Computed values

the reaction Al(Me-amd)(CH3)2* → Al(CH3)2* + Me-amd* on Cu(111) (Me-amd: N,N'-dimethylacetamidinate) was studied in r2SCAN+rVV10//rev-vdW-DF2 (remark: this method puts whole depositions too far uphill), where its ΔEr (each adsorbed species calculated separately) equals 0.61 eV.